Simulation summary

compound	space group	case	theory	remark	result
RhAgCu5Al	Pmm2	-	r2SCAN	-	d_max from Ag to its first coordination shell 2.725 Å
Y2CuAgSe4	Pm	ε_biax = +2.4% in the (001) plane	r2SCAN	-	d_max from Ag to its first coordination shell 2.704 Å; strain along the (001) plane normal -1.907 %
AgBiS	P1	-	PBEsol	-	d_max from Ag to its first coordination shell 2.575 Å
AgCu4NiSn2	Pmm2	-	r2SCAN	-	d_max from Ag to its first coordination shell 2.988 Å
Ag5Sn2	P-1	-	r2SCAN	-	d_max from Ag to its first coordination shell 3.163 Å
La2Pt3Ag3	Amm2	+2.4% biaxial strain in the (001) plane	r2SCAN	-	d_max from Ag to its first coordination shell 3.486 Å; strain along the (001) plane normal -3.359 %
Ag2Cu2AlInGa2Se4Te4	C2	+1% biaxial strain in the (100) plane	r2SCAN	-	d_max from Ag to its first coordination shell 2.769 Å; strain along the (100) plane normal -0.783 %
Ag2SiO3	P212121	ε_biax = -0.75% in the (001) plane	r2SCAN	-	d_max from Ag to its first coordination shell 2.888 Å; strain along the (001) plane normal 1.219 %
CuAgCdGeSe2Te2	P1	uniaxial strain ∥ [010]: +1%	r2SCAN	-	d_max from Ag to its first coordination shell 2.767 Å; average lateral strain -0.398 %
AgCu2S2O10	C2/m	at 7.5 GPa	r2SCAN	doubtful: a label or description may not fit the structure that was computed	d_max from Ag to its first coordination shell 2.175 Å
Ag2ZnSiO4	Pc	ε_biax = +0.5% in the (010) plane	r2SCAN	-	d_max from Ag to its first coordination shell 2.526 Å
BaAg2GeSe3S	Cm	ε_biax = +1.5% in the (010) plane	r2SCAN	-	d_max from Ag to its first coordination shell 2.726 Å; strain along the (010) plane normal -1.193 %
W2CoAg	Pmm2	P = 2 GPa	r2SCAN	-	d_max from Ag to its first coordination shell 2.861 Å; relative volume variation -0.800 %
Ni4AgPdSn8	C2/m	ε_biax = -1% in the (001) plane	r2SCAN	-	d_max from Ag to its first coordination shell 2.875 Å; strain along the (001) plane normal 0.877 %
NiPtAg4Cu10	Pm	uniaxial strain ∥ [001]: +3%	r2SCAN	-	d_max from Ag to its first coordination shell 2.932 Å; average lateral strain -0.763 %
Ag2CO3	P21/m	uniaxial strain ∥ [001]: -1%	HSE06	-	d_max from Ag to its first coordination shell 2.458 Å